DFT results

[r²SCAN] Ag23SnTcSb7O32 [C2]: density = 7.45 g/cm³, cohesive energy = 3.67 eV/atom
[r²SCAN] Rh4HgZnTe2 [No. 99]: density = 9.45 g/cm³, energy above competing phases = 81 meV/atom, cohesive energy = 3.77 eV/atom, states at Fermi level = 0.23 per eV per atom
[r2SCAN+rVV10] GeOF2 [No. 62]: density = 4.71 g/cm³, cohesive energy = 4.45 eV/atom
[r²SCAN] Ba12Lu22AgScO48 [No. 1]: density = 8.51 g/cm³, energy above competing phases = 60 meV/atom, cohesive energy = 6.55 eV/atom
[r²SCAN] SmRu2Si2 [No. 139]: density = 8.01 g/cm³, energy above competing phases = -174 meV/atom, states at Fermi level = 0.42 per eV per atom
[r²SCAN] Ta2BSb [No. 63]: density = 12.93 g/cm³, energy above competing phases = 167 meV/atom, cohesive energy = 6.49 eV/atom, states at Fermi level = 0.26 per eV per atom
[r²SCAN] RbKBa5Nb8O26 [No. 123]: density = 5.08 g/cm³, energy above competing phases = 37 meV/atom, cohesive energy = 6.37 eV/atom
[r²SCAN] ScInO3 [No. 161]: density = 5.64 g/cm³, energy above competing phases = 48 meV/atom, cohesive energy = 5.80 eV/atom
[GGA-PBEsol] Ni3Al2Si [No. 164]: density = 6.29 g/cm³, energy above competing phases = 27 meV/atom, states at Fermi level = 0.31 per eV per atom
[r²SCAN] HoPaO4 [No. 131]: density = 10.01 g/cm³, energy above competing phases = -161 meV/atom
[r2SCAN+U] Mg15V2O18 [No. 12]: density = 3.76 g/cm³, energy above competing phases = 22 meV/atom
[r²SCAN] Hf7N8 [No. 225]: density = 12.39 g/cm³, energy above competing phases = 19 meV/atom, cohesive energy = 7.41 eV/atom, states at Fermi level = 0.22 per eV per atom
[r²SCAN] benitoite-type BaTiGe3O9: density = 4.40 g/cm³, energy above competing phases = 22 meV/atom, cohesive energy = 5.50 eV/atom
[GGA-PBEsol] Ta4GeC3 [No. 194]: density = 13.88 g/cm³, energy above competing phases = 16 meV/atom, states at Fermi level = 0.38 per eV per atom
[r2SCAN+rVV10] NaOH [No. 129]: density = 2.19 g/cm³, energy above competing phases = 31 meV/atom, cohesive energy = 3.55 eV/atom; vs experimental value: NaOH (Cmcm): density 2.03 g/cm³, cohesive energy 999.75 kJ/mol (298 K)
[r²SCAN] Au2Ti4N3 [No. 164]: density = 9.56 g/cm³, energy above competing phases = 33 meV/atom, cohesive energy = 5.86 eV/atom, states at Fermi level = 0.56 per eV per atom